{"formula": "Si₂CN₄", "sg": "Aea2, No. 41", "case": "cobalt replacing silicon", "xc": "DD-RSH-CAM", "remark": "this charge state isn't settled", "distance from the Co atom to its nearest neighbour, N (charge +2) [Å]": 1.90, "displacement of the Co atom from the lattice site (charge +2) [Å]": 0.16, "distance from the Co atom to its nearest neighbour, N (charge +1) [Å]": 1.81, "displacement of the Co atom from the lattice site (charge +1) [Å]": 0.18, "distance from the Co atom to its nearest neighbour, N (charge 0) [Å]": 1.82, "displacement of the Co atom from the lattice site (charge 0) [Å]": 0.23}